## ZnAlGa2Fe8 [P-1]
DFT (PBEsol) results
E_mix (ref. Fe4GaAl and Fe4GaZn, both C2/m): -0.801 meV atom⁻¹
Poisson's ratio from the Hill-averaged bulk and shear moduli: 0.325
polycrystalline longitudinal sound velocity: 5.833 km s⁻¹
transverse sound velocity v_t of the polycrystalline aggregate: 2.971 km s⁻¹
Debye temperature (elastic): 435.7 K